Simulation summary

r²SCAN predicts that a Ti atom (bonded to 5 N at 2.05 to 2.16 Å and 1 O at 2.24 Å; bonded to the added O; 2.3 Å into the electrode from the electrode's outer plane that the polarization points towards) at O on N's site (1.1 Å into the electrode from the electrode's outer plane that the polarization points towards) in a stack of orthorhombic Hf0.5Zr0.5O2 thin film between (111)-oriented TiN electrodes, with 5.6 additional oxygen atoms per square nanometer (remark: one small model of the interface; the oxide has a head-to-head domain wall) has a ground-state atoms-in-molecules (AIM) charge on Ti of 1.82 e.
r2SCAN on r2SCAN+rVV10 geometries gives a surface Ti atom (bonded to 8 Si, and to C of the adsorbate; 0.1 Å above the adsorbate-free surface's top heavy atom) beside intact adsorbed HfCp(NMe2)3 on bare C54-TiSi2(001) (coverage 0.64 per nm²) (remark: the thin slab distorts; the surface is metastable, as it has a lower form; partly dissociated, with a bond stretched by over 18%) an initial-state Bader charge of Ti (no core hole) of 1.30 e and a Bader charge on Ti in the core-hole state, including the charge of the hole of 0.91 e.
r2SCAN on r2SCAN+rVV10 geometries predicts that a surface Ti atom (bonded to 5 N, and to O of the adsorbate; 0.1 Å above the adsorbate-free surface's top heavy atom) beside intact adsorbed NO on bare, unpassivated (100) TiN (adsorption density 0.86 nm⁻²) has an initial-state Bader charge of Ti (no core hole) of 1.96 e and a Bader charge on Ti in the core-hole state, including the charge of the hole of 1.59 e.
r²SCAN gives the Ti_{Al} defect in CuAl2 (space group No. 140) a Ti Bader charge of 1.11 e, a Ti site moment, m(Ti) of 0.28 μ_B, a defect relaxation volume of 0.7 Å^3, a nearest Ti–Cu separation of 2.66 Å and a nearest Ti–Al separation of 2.69 Å.